Calculated properties

Q: What does hybrid DFT (HSE06) give for the In–vacancy pair in diamond-cubic Ge (Fd-3m, no. 227) (at the measured lattice, charge -2, spin 1/2, about C2h symmetry, nucleus: Ge with 4 Ge at 2.45 to 2.48 Å, 4.16 Å from the atom with the most spin, mean of 4 alike) (remark: probably depends on the cell's size; sensitive to the k-mesh)?
A: The net spin within the atom's Voronoi cell is 0.011 electrons, the s-projected spin magnetization within the atom's PAW sphere is 0.001 electrons and the p-projected spin magnetization within the atom's PAW sphere is 0.007 electrons.

Q: What does B2GP-PLYP-D3(BJ)//ωB97X-D3(BJ) give for the VCl<sub>2</sub>(NiPr<sub>2</sub>) + Cl⁻ channel of DEA to gaseous VCl<sub>3</sub>(NiPr<sub>2</sub>) (remark: not checked against measurements; spin-contaminated)?
A: The thermochemical threshold at 0 K is -0.82 eV.

Q: What does r²SCAN+rVV10 give for the initially bare SrO-terminated tetragonal SrTiO<sub>3</sub>(001) surface with 2 Br in place of each of 5.0 O per nm² (1.21 nm² surface cell) (remark: a rebuilt layer, which a real surface needn't reach; from a provisional projection)?
A: The initial-state average ICOHP of the back bonds to O left unbroken, for surface Sr that gains 4 added Br neighbors is -0.60 eV and the ICOHP_avg,after of retained Sr–O back bonds for surface Sr coordinated by 4 added Br is -0.66 eV.

Task: estimate the DFT (r2SCAN) result for Zn at the coincidence boundary between Cu (001) and TiN (001) (solute on an Cu site, 1.4 Å from the interface, 0.83 nm²/solute, 13:9 matched surface cells, rotated 33.7°, TiN strained by 1.5%/1.5%) (remark: not checked against measurements; an idealized interface, with no sites tried inside the TiN).
Answer: solute segregation energy, referenced to a substitutional site in bulk Cu (negative values favour segregation) -0.04 eV

Task: estimate the hybrid DFT (HSE06) result for a complex of a substitutional N impurity at the O site and a substitutional Ge impurity at the La site in hexagonal La<sub>2</sub>O<sub>3</sub> (P-3m1, no. 164) (charge +1, spin 1/2, on the O site with 4 La at a mean 2.39 Å, about C1 symmetry, nucleus: La with 7 O at 2.40 to 2.75 Å, 4.98 Å from the atom with the most spin) (remark: this charge is never the stable one; the isotropic part lacks core polarization).
Answer: smallest-magnitude principal value of the HFC tensor A(¹³⁹La) 16.7 MHz, principal ¹³⁹La hyperfine coupling of second-largest magnitude 16.8 MHz and eigenvalue of the ¹³⁹La hyperfine interaction tensor with the largest absolute value 34.3 MHz

Task: estimate the DFT (r2SCAN) result for an In atom (neighbours O at 2.00, 2.06, 2.07 and 2.14 Å; nearest metal Zn at 3.34 Å; 2.29 Å from the defect) at an O vacancy (charge +2; the missing O was bonded to 1 In, 1 Ga and 1 Zn; nearest metals Zn at 1.8 Å, In at 2.3 Å, Ga at 2.5 Å, Ga at 3.5 Å and In at 4.0 Å) in amorphous InGaZnO4 of low density (5.24 g/cm³) (remark: not checked against measurements; a learned potential made the glass; includes a lasting rearrangement of the glass; without the cell's charged background, about 0.2 eV higher per unit of positive charge; with the core hole its sign may differ).
Answer: initial-state In 1s core-level binding energy shift relative to the In average in the defect-free film 0.35 eV and In 1s binding energy shift in the initial-state approximation, relative to the same atom without the defect 0.96 eV

Q: What does ωB97M-V//ωB97X-D3(BJ) give for the gas-phase ion-pair formation e⁻ + SiF3(SMe) → SiF3⁻ + SMe⁺ (rearranged) + e⁻ (remark: not checked against measurements)?
A: The thermochemical threshold at 0 K is 9.37 eV.

Q: What does hybrid DFT (HSE06) give for a complex of a substitutional W impurity at the Hf site and a substitutional Mg impurity at the Hf site in HfZrO<sub>4</sub> (Pc, no. 7) (atomically ordered alloy, global-minimum geometry for each charge state q) (remark: the supercell may bias an open shell's anisotropy; not checked against measurements)?
A: The dΔE_f/dε for (001) in-plane biaxial strain (positive in tension), q = -1, ε<sub>F</sub> = 0 at the VBM is 62 meV/% and the formation energy change per unit tensile strain under [100] uniaxial stress, q = -1, E<sub>F</sub> at the valence band maximum is 32 meV/%.